Calculated properties

## bare α-Al2O3(0001), N atom (bonded to 2 C and Zr, and to Al of the surface; one of 2 alike) of intact adsorbed ZrCp(NMe2)3, coverage 0.73 per nm²
PBEsol ΔSCF on r²SCAN+rVV10 geometries results
remark: its lab check passed, but had no case like this; partly dissociated, with a bond stretched by over 18%; at best metastable, as a reacted form is lower
core-level N 1s binding energy (from the vacuum level of the adsorbate-free surface, calibrated to one measured line): 403.45 eV

## (0001) surface of β-Si3N4 with NH2 and NH coverages of 6.0 and 6.0 nm⁻², surface N atom (bonded to 2 H and Si, and to Hf of the adsorbate; donating an H bond to N; 0.1 Å above the adsorbate-free surface's top heavy atom; one of 3 alike) beside the adsorbed product of the step N-H* + Hf(OMe)4 → N-Hf(OMe)3* + MeOH, coverage 0.67 per nm²
r²SCAN ΔSCF on r²SCAN+rVV10 geometries results
remark: its lab check passed, but had no case like this; the product may have lower forms
core-level N 1s binding energy (from the vacuum level of the adsorbate-free surface, calibrated to one measured line): 402.22 eV
core-level N 1s binding-energy shift (relative to the substrate's own line): 1.80 eV
initial-state part of the N 1s shift (relative to the substrate's own line): 1.04 eV
final-state (screening) part of the N 1s shift (relative to the substrate's own line): 0.76 eV

## dried amorphous SiO2 substrate with exposed, strained silicon sites and 1.4 × 10¹⁴ free OH groups per cm², N atom (in C2H6N; bonded to 2 C, and to Si of the surface) of reacted Ta(NMe2)5 (split into C8H24N4Ta (on O) and C2H6N (on Si)), coverage 0.69 per nm²
r²SCAN ΔSCF on r²SCAN+rVV10 geometries results
remark: its lab check passed, but had no case like this; one small patch, and a learned potential made the glass; the surface is metastable, as it has a lower form; other products may be lower
core-level N 1s binding energy (from the vacuum level of the adsorbate-free surface, calibrated to one measured line): 404.49 eV

## amorphous HfO2 surface at a coverage of 6.7 OH per nm², N atom (bonded to 2 C and Hf, and to Hf of the surface) of intact adsorbed Hf(NMe2)4, coverage 0.84 per nm²
r²SCAN ΔSCF on r²SCAN+rVV10 geometries results
remark: its lab check passed, but had no case like this; one small patch, and a learned potential made the glass; at best metastable, as a reacted form is lower; a bond of the surface opens
core-level N 1s binding energy (from the vacuum level of the adsorbate-free surface, calibrated to one measured line): 402.87 eV

## AlN(0001), with NH2 on three in four of the top Al atoms and NH3 on the rest, surface N atom (bonded to 2 H and Al; accepting 3 H bonds from N, donating 2 H bonds to N; level with the surface's top heavy atom; one of 9 alike)
HSE06 ΔSCF on r²SCAN+rVV10 geometries results
remark: its lab check passed, but had no case like this; the slab has an unscreened polarization field
core-level N 1s binding energy (from the vacuum level, calibrated to one measured line): 401.48 eV

## Mo(110) with one threefold-site O atom per two top-layer Mo atoms (2×1 periodicity), N atom (bonded to 2 C and Zr; one of 2 alike) of intact adsorbed Zr(NMe2)4, coverage 0.89 per nm²
RPBE ΔSCF on r²SCAN+rVV10 geometries results
remark: its lab check passed, but had no case like this; partly dissociated, with a bond stretched by over 18%; the hole is probably overscreened in this small cell
core-level N 1s binding energy (from the Fermi level, calibrated to one measured line): 398.03 eV

## bare amorphous InGaZnO4, N atom (bonded to 2 C and Zr) of intact adsorbed ZrCp(NMe2)3, coverage 0.86 per nm²
PBEsol ΔSCF on r²SCAN+rVV10 geometries results
remark: its lab check passed, but had no case like this; one small patch, and a learned potential made the glass; at best metastable, as a reacted form is lower
core-level N 1s binding energy (from the vacuum level of the adsorbate-free surface, calibrated to one measured line): 403.46 eV